First-principles data

Q: What does PBEsol give for the (1 1 0) surface of orthorhombic SnSiGe2 [Imm2] (H-passivated thin film, t = 3.9 Å)?
A: The IP is 5.7 eV.

Task: estimate the HSE06 result for tetragonal Ge [P42/mnm].
Answer: cell parameter a 5.593 Å, cell parameter along the c axis 10.02 Å, volumetric mass density 4.617 g/cc, average nearest-neighbour interatomic distance 2.463 Å and smallest separation between two non-hydrogen atoms 2.463 Å
Experimentally, Ge (diamond, Fd-3m) has a density of 5.32 g/cm³ (298 K).

Q: What does r2SCAN give for orthorhombic TiRhPdCu [Pmmm]?
A: The density of states within about 0.4 eV of the Fermi energy is 0.374 states/eV per atom.

Task: estimate the PBEsol result for a neutral C interstitial defect in monoclinic CuIn4 [C2/m] (30-atom host supercell).
Answer: density of states within about 0.4 eV of the Fermi energy 0.387 states/eV per atom

Q: What does PBEsol give for rhombohedral CaPdAgZn [R3m]?
A: The compression modulus is 55 GPa.

Q: What does MACE-MPA-0 (machine-learned potential) give for the (0 0 1) surface of monoclinic Ba2Mg2ScBi4 [C2/m] (t_film = 14.4 Å)?
A: The surface energy is 0.3 J/m2.

Task: estimate the HSE06 result for In replacing Pb (site 2 of 2) in rhombohedral LiIrPb2O6 [R3] (1/8 substitution).
Answer: density of states within about 0.4 eV of the Fermi energy 0.337 states/eV per atom

Q: What does r2SCAN-L give for the (11-20) surface of hexagonal C40 TiSi2 (t_film = 8.6 Å) (remark: doubtful: it includes the strain energy of another functional's geometry)?
A: The surface energy is 1.7 J/m2.